First-principles data

Crystal & Space group & System & Theory & Remark & net magnetic moment μ [μ_B/atom] & observed \\
\hline
PtCuNi2 & P4/mmm & - & r²SCAN+rVV10 & - & 0.41 & - \\
CrPrO3 & R-3c & - & DFT-r2SCAN & - & 1.00 & - \\
RhCo2Fe & I-4m2 & under 4 GPa pressure & PBEsol+SOC & - & 1.63 & - \\
ZnMnLa6N2 & I4/mmm & under biaxial strain of +1.2% in the (110) plane & DFT-PBEsol & - & 0.35 & - \\
Ni2In2Te & P-6m2 & - & DFT-r2SCAN & - & 0.12 & - \\
Co4Ni & Immm & - & DFT-HSE06 & doubtful: the cell isn't fully relaxed & 1.75 & - \\
Fe3Ge & Pm-3m & -2% uniaxial strain along [111] & DFT-r2SCAN & - & 1.95 & unstrained Fe3Ge (cubic L1_2 (ε1), Pm-3m): saturation moment per atom 1.65 μB (0 K) \\
MnCu2I4 & I-42m & constrained to the Cu2CoI4 lattice & DFT-HSE06 & - & 0.00 & - \\
GdGa3O6 & R3 & +2.4% uniaxial strain along [0001] & DFT-r2SCAN & - & 0.70 & - \\
GaMn3N & P-4m2 & constrained to the Mn3AgN lattice & DFT-HSE06 & - & 0.00 & - \\
RuFeRb2O6 & R3m & - & rMS-RPBEl & - & 0.17 & - \\
NaPVO4 & I-4 & - & DFT-r2SCAN & - & 0.43 & - \\
MoHfSe4 & C2/m & - & PBEsol+SOC & - & 0.10 & - \\
VClBr3 & Pmn2_1 & under 1 GPa pressure & r²SCAN+rVV10 & - & 0.20 & - \\
Ta2VMnCo2 & C2/m & - & DFT-PBEsol & - & 0.15 & - \\
CuMnIr2Mg8 & P422 & - & AM05 & not the ground state & 0.36 & - \\
AlCoPtZr & F-43m & - & DFT-PBEsol & not the ground state & 0.35 & - \\
1T-VTe2 & - & - & PBEsol+SOC & - & 0.37 & - \\
VCa5O6 & C2/m & - & DFT-r2SCAN & not the ground state & 0.25 & - \\
AlZnCuCo & Cmm2 & - & DFT-HSE06 & - & 0.36 & - \\
GdPd2In & Fm-3m & - & BEEF-vdW & - & 1.79 & - \\
Pt2RuV & P4/mmm & - & optB88-vdW & - & 0.07 & - \\
MoRuIrO6 & P3m1 & +1% biaxial strain in the (0001) plane & DFT-HSE06 & - & 0.21 & - \\
Mg4Co2Fe & I4/mmm & constrained to the FeCo2Al4 lattice & DFT-PBEsol & - & 0.34 & - \\
Ni5Ir & Cmmm & - & r²SCAN+rVV10 & - & 0.79 & - \\
ReTiSeTe3 & P3m1 & - & r²SCAN+rVV10 & doubtful & 0.06 & - \\
SnRu2Mn & R-3m & constrained to the MnRu2Ga lattice & DFT-PBEsol & - & 0.00 & - \\
FeYOSe2 & C2/m & - & AM05 & - & 0.27 & - \\
Ni2FeTe4 & C2/m & +3% (001) biaxial strain, out-of-plane dimension fixed & rMS-RPBEl & - & 0.30 & - \\
FeK2GeTe4 & I-42m & - & WC & - & 0.50 & - \\
Cu3Ti2Mg & P4/mmm & constrained to the MgTi2Pd3 lattice & r²SCAN+D3(BJ) & - & 0.33 & - \\
PbMnAg2S4 & I-42m & - & DFT-PBEsol & - & 0.38 & - \\